DFT results

HoTi₃Sn (No. 147) by r²SCAN -> crystal density 5.83 g/cc, energy relative to competing phases 315 meV atom⁻¹, density of states at the Fermi level 0.91 per eV per atom
Na₃FeMo₂O₉ (No. 160) by r2SCAN+U -> crystal density 3.76 g/cc, energy relative to competing phases 41 meV atom⁻¹
Pt₂SeO₅ (No. 156) by r2SCAN+rVV10 -> crystal density 8.26 g/cc, energy relative to competing phases 238 meV atom⁻¹, cohesive energy 4.10 eV/atom, density of states at the Fermi level 0.18 per eV per atom
Au₃IrOF₄ (No. 65) by r²SCAN -> crystal density 8.67 g/cc, energy relative to competing phases 188 meV atom⁻¹, cohesive energy 3.42 eV/atom, density of states at the Fermi level 0.49 per eV per atom
CuBe₄O₅ (No. 40) by r2SCAN+U -> crystal density 4.00 g/cc, energy relative to competing phases 33 meV atom⁻¹
Mo₂FeB₂ (No. 127) by r²SCAN -> crystal density 8.50 g/cc, energy relative to competing phases -31 meV atom⁻¹, cohesive energy 6.11 eV/atom, density of states at the Fermi level 0.38 per eV per atom [experimental value: density 8.441 g/cm³]
ScCoBi7 (R3m) by r2SCAN+rVV10 -> crystal density 9.83 g/cc, energy relative to competing phases 178 meV atom⁻¹, cohesive energy 3.02 eV/atom, density of states at the Fermi level 0.46 per eV per atom
BaCu₂NbN₃ (No. 36), no spin by r²SCAN -> crystal density 5.99 g/cc, cohesive energy 4.96 eV/atom
Tl₄Sb₄TeS₇ (No. 1) by vdW-DF-cx -> crystal density 6.23 g/cc
AgCuFeCrO₄ (No. 26) by r2SCAN+U -> crystal density 6.09 g/cc, energy relative to competing phases 29 meV atom⁻¹
Ca₄MgO₅ (No. 12) by r2SCAN+U -> crystal density 3.40 g/cc
LuMnCoSi₂ (No. 129) by r²SCAN -> crystal density 7.89 g/cc, energy relative to competing phases 2 meV atom⁻¹, cohesive energy 5.00 eV/atom, density of states at the Fermi level 0.39 per eV per atom